Within transition-state theory on optB88-vdW//r2SCAN+rVV10 (no better than guessing on published processes), the initial uptake of MoO2Cl2 after the inhibitor pyridine (100 Pa; a full layer wherever it stays) on uncovered Mo(110) compared with a NH2/NH3 (3:1)-terminated AlN(0001) surface, one group per top Al atom (precursor pressure at the surface 10 Pa) (remark: r2SCAN+rVV10 missed its lab check on sticking probabilities; first steps on ideal surfaces, not a film's selectivity; the limits are for a further step that takes 1 s or no time; this approach missed its lab check on selectivity; uptake on AlN is rough; uptake on Mo(110) is rough) is found to have a minimum log10 ratio of the uptake rate on Mo(110) to that on AlN at 250 °C of -0.1, a minimum log10 ratio of the uptake rate on Mo(110) to that on AlN at 400 °C of 0.1, a minimum log10 ratio of the uptake rate on Mo(110) to that on AlN at 550 °C of 0.3, an upper bound on log10 of the uptake-rate ratio, Mo(110) to AlN, at 250 °C of 2.8, an upper bound on log10 of the uptake-rate ratio, Mo(110) to AlN, at 400 °C of 2.4 and an upper bound on log10 of the uptake-rate ratio, Mo(110) to AlN, at 550 °C of 2.2.